crystal & space group & system & method & result & lab value \\
\hline
MoIr8 & I4/mmm & - & PET-MAD-S 1.6 (machine-learned potential) & softest optical mode frequency at q = 0 (negative if unstable) 87.38 1/cm & - \\
orthorhombic Sb2Se3 & Pnma & sheet, 1 layer & HSE06@PBE & calculated band gap E_g 1.3 eV & bulk Sb2Se3 (orthorhombic, Pnma): band gap = 1.2 eV (0 K, approximate) \\
V3NiPt & Cmcm & - & DFT (r2SCAN) & cell volume per atom 13 Å³/atom & - \\
In4LaScY2 & #166 & (10-10)-oriented surface, 7.6 Å thin film & vdW-DF3-opt1 & density of electronic states g(E) within roughly 0.2 eV on either side of the Fermi level 0.837 states/eV per atom & - \\